{"compound": "HgCd3Se2I4", "space_group": "No. 6", "method": "HSE06 hybrid DFT", "volume [Å^3/atom]": 42}
{"compound": "Mg4NiRh", "space_group": "I422", "method": "r2SCAN meta-GGA", "volume [Å^3/atom]": 18}
{"compound": "strontium scandium phosphide Sr3Sc2P4", "space_group": "No. 15", "method": "r2SCAN meta-GGA", "volume [Å^3/atom]": 28}
{"compound": "copper gold vanadium sulfide Cu2AuVS4", "space_group": "No. 111", "method": "r2SCAN meta-GGA", "volume [Å^3/atom]": 21}